DFT results

SbAgSe₂ (space group #166) by GGA-PBEsol -> volume 22.8 Å³ per atom
sodium lithium nitride (NaLiN₆) (space group #10) by HSE -> calculated band gap 5.16 eV
intermetallic Pd₂In (space group #62), Au-on-Pd substitution (Au_Pd) (site 1 of 2), 1 of 16 replaced by r2SCAN+rVV10 -> density of states within about 0.4 eV of the Fermi level 0.349 states/eV per atom
Ti2Pt2Pd (space group P4/mbm) by HSE -> density of states within about 0.4 eV of the Fermi level 0.356 states/eV per atom
intermetallic Ti₃In₂, (10-11)-oriented slab, film thickness ~8 Å, {411}-oriented with respect to the parent cubic axes, Al in place of the outermost In by MGGAC -> density of states within about 0.2 eV of the Fermi level 0.615 states/eV per atom, spin polarisation near the Fermi level 0.30 %, largest spin moment on one atom 1.112 μB
yttrium aluminum indium nitride (Y₃AlInN₅) (space group #44) by rev-vdW-DF2 (remark: doubtful: it includes the strain energy of another functional's geometry) -> formation energy -1.24 eV per atom
GaAl₅P₅As (space group #1) by GGA-PBEsol -> electron effective mass 0.31 electron masses
manganese antimonide (Mn₃Sb), (111)-oriented slab, thickness ≈ 9 Å, Rh substituted for the outermost Mn by r²SCAN -> magnetic moment 1.20 μB per atom